Simulation summary

At the r²SCAN+rVV10 level, Pca2₁ ZrO<sub>2</sub> with Sc on 6.25% and Nb on 6.25% of the cation sites (fully relaxed, one Zr<sub>28</sub>Sc<sub>2</sub>Nb<sub>2</sub>O<sub>64</sub> special quasirandom structure (SQS), single-domain, x_1 along the long axis and x_3 along P, with P referenced to fluorite) (remark: not checked against measurements) shows an elastic stiffness coefficient c44 (Voigt notation) of 86 GPa, an elastic stiffness coefficient c55 (Voigt notation) of 87 GPa and an elastic stiffness coefficient c66 (Voigt notation) of 124 GPa. According to DLPNO-CCSD(T)/CBS//B3LYP-D4 plus ωB97M-V/SMD solvation, the aqueous reaction with reactants H<sub>2</sub>O<sub>2</sub> and GeHF<sub>2</sub>(SiH<sub>3</sub>) and products H<sub>2</sub>O and GeHF<sub>2</sub>(OSiH<sub>3</sub>) (un-ionized molecules at 1 M in pure water, without explicit solvation) (remark: checked against only a few measurements) has a reaction free energy at 25 °C of -451.6 kJ mol⁻¹. According to optB88-vdW//rev-vdW-DF2, H transfer to the surface, BHOC(CH<sub>3</sub>)(CHC(CH<sub>3</sub>)(O))* → BOC(CH<sub>3</sub>)(CHC(CH<sub>3</sub>)(O))* + H*, on Ru(10-15) (remark: not checked against measurements) has a reaction energy E<sub>rxn</sub>, non-interacting separate adsorbates of -0.46 eV. At the HSE06 ΔSCF on r²SCAN+rVV10 geometries level, a C atom (in C3H7Cl2Si; bonded to 3 H and C) of reacted Si(nPr)Cl3 (split into C3H7Cl2Si (on O) and Cl (on Hf)) on amorphous HfO<sub>2</sub> with 6.7 OH groups/nm² (coverage = 0.84/nm2) (remark: its lab check passed, but had no case like this; one small patch, and a learned potential made the glass; other products may be lower) shows a C 1s core-electron binding energy (CEBE) from the adsorbate-free substrate's vacuum level on a scale anchored to one measured line of 289.54 eV. At the a collision-limit estimate on CCSD(T)//PBE0-D3(BJ) level, the gas-phase reaction P(OH)3 → P(OH)2 + OH (remark: not checked against measurements) shows a log10 of the upper limit to the high-pressure-limit rate constant (s⁻¹) at 200 °C of -29.9, a log10 of the upper limit to the high-pressure-limit rate constant (s⁻¹) at 300 °C of -21.5 and a log10 of the upper limit to the high-pressure-limit rate constant (s⁻¹) at 400 °C of -15.5. According to transition-state theory on rev-vdW-DF2//r²SCAN+rVV10, the reaction CF3C2H4SH → C3H4F3S* + H* (by C-H scission, with the H going to the surface's N) on bare TiN(100) (1.16 nm² cell, gas at 10 Pa) (remark: this method missed its lab check on sticking probabilities; the product can fall back, so it assumes a further step that takes 1 s; with estimated vibrations) has a log10 of the net rate per site in s⁻¹ at 150 °C, ignoring competing reactions of -12.8, a log10 of the net rate per site in s⁻¹ at 250 °C, ignoring competing reactions of -13.1, a log10 of the net rate per site in s⁻¹ at 350 °C, ignoring competing reactions of -13.2 and a log10 of the net rate per site in s⁻¹ at 450 °C, ignoring competing reactions of -13.3. At the PBE0-D3(BJ)//ωB97X-D3(BJ) level, gaseous ScI (name: scandium monoiodide) (remark: the singlet is spin-contaminated, so the true gap may differ much; a ground state's spin is unsure) shows a singlet energy relative to the triplet (without ZPE) of 0.13 eV. According to DFT-r2SCAN, an O atom (bonded to 2 Ga and 1 Zn; 3.00 Å from the defect) at an O vacancy (charge 0; the missing O was bonded to 1 Ga and 3 Zn; nearest metals Zn at 2.1 Å, Zn at 2.1 Å, Zn at 2.5 Å, Ga at 2.6 Å and Ga at 3.1 Å) in a-InGaZnO (In:Ga:Zn = 1:3:6) (remark: such values missed their lab check; a learned potential made the glass) has a nuclear quadrupole coupling constant C_Q of ¹⁷O of 5.20 MHz and an electric field gradient asymmetry parameter of 0.21. At the harmonic transition-state theory on rev-vdW-DF2 level, cleavage of SiF<sub>3</sub>CH<sub>3</sub>* into CH<sub>3</sub>* and SiF<sub>3</sub>* on δ-Ni<sub>2</sub>Si(100) terminated by Ni (axis convention b < a < c) (remark: this method missed its lab check on barriers) shows a lg(k<sub>fwd</sub>/s⁻¹) at 200 °C of 4.2, a lg(k<sub>fwd</sub>/s⁻¹) at 300 °C of 5.5, a lg(k<sub>fwd</sub>/s⁻¹) at 400 °C of 6.3, a base-10 logarithm of the per-site reverse rate constant in s⁻¹ at 300 °C and unit coverages of 4.6 and a log10 of the reactive sticking coefficient at 300 °C of -6.9. At the DFT-HSE06 level, Cu on Si's site in alpha-quartz SiO2 in P3221 (in its lowest form at each charge) (remark: the supercell may bias an open shell's anisotropy; not checked against measurements) shows a change in charged-state formation energy at E<sub>F</sub> = VBM, q = -2, hydrostatic ΔV/V = -1.5% of 38 meV, a change in charged-state formation energy at E<sub>F</sub> = VBM, q = -2, hydrostatic ΔV/V = +1.5% of -40 meV, a change in defect formation energy at -2% biaxial strain in the (001) plane for charge state -2, with the Fermi level at the VBM of 112 meV, a change in defect formation energy at +2% biaxial strain in the (001) plane for charge state -2, with the Fermi level at the VBM of -138 meV, a change in defect formation energy at -1% strain under uniaxial stress along [100] for charge state -2, most favorable orientation, Fermi level at the VBM of 7 meV and a change in defect formation energy at +1% strain under uniaxial stress along [100] for charge state -2, most favorable orientation, Fermi level at the VBM of -66 meV. According to DFT-r2SCAN, the point defect W<sub>i</sub> in monoclinic hafnium zirconium oxide HfZrO<sub>4</sub> in Pc (chemically ordered alloy, most stable configuration on the diffusion path) (remark: a rival form or path lies close; not checked against measurements) has a P<sub>min</sub> (q = +2, E<sub>F</sub> at VBM), lowest principal value of the elastic dipole tensor P<sub>ij</sub> (P > 0 for expansion) of 15.0 eV, an elastic dipole P<sub>mid</sub> (intermediate eigenvalue, positive for outward expansion of the crystal), charge +2, E<sub>F</sub> = VBM of 23.8 eV and a largest principal elastic dipole component, q = +2, Fermi level referenced to and set at the VBM (positive sign for lattice dilation) of 28.6 eV. At the PBE0-D3(BJ)/SMD//B3LYP-D4 with no outer waters and a literature proton hydration energy level, the aqueous half-reaction [NiCl3(H2O)3] + e⁻ ⇌ [NiCl3(H2O)3]⁻ (remark: the same calculation in ωB97M-V/SMD missed its lab check; the method's mean absolute error on like measurements is 0.38 V; spin-contaminated) shows a standard electrode potential vs SHE of 1.94 V.